Calculated properties

When Mg3ZnO4 [P4/mmm] is calculated with DFT-r2SCAN, the mean atomic volume is 9.4 Å3/atom.

We ran BKS (force field) on SiO2 [P213] (-1.2% uniaxial strain along [110]) and found that its total energy per atom referenced to zero strain is 0.481 meV/atom and its tension-positive uniaxial stress is -0.947 GPa.